Computed values

The complex formed by a germanium-for-silicon substitution and antisite silicon on the nitrogen sublattice (Ge<sub>Si</sub>–Si<sub>N</sub>) in β-Si<sub>3</sub>N<sub>4</sub> (Cs geometry, charge q = +2) was studied in PBEsol at r²SCAN's lattice, where its ⟨d(Si–N)⟩ over 3 N neighbors of the defect Si equals 1.708 Å.